Crystal; Space group; System; Functional; Remark; Result
triclinic cupric tungstate; -; point defect Nb_W, 1-in-4 replacement; r²SCAN; "not the ground state; doubtful: two programs disagree under PBEsol"; total magnetic moment per cell 3.018 μB
MnPt2Ta; P4/mmm; point defect Nb_Ta, 1-in-8 replacement; GGA-PBEsol; -; "total magnetic moment per cell 15.36 μB; maximum spin magnetic moment on a single atom 2.423 μB"
MgNbOsGa; F-43m; neutral Nb-on-Mg antisite, 32-atom cell; HSE; doubtful; "total magnetic moment per cell 0.500 μB; maximum spin magnetic moment on a single atom 0.231 μB"
K6MnTe4; P63mc; point defect V_Te× (8-fold site), 44 atoms per supercell; r²SCAN; -; "total magnetic moment per cell 20 μB; maximum spin magnetic moment on a single atom 4.521 μB"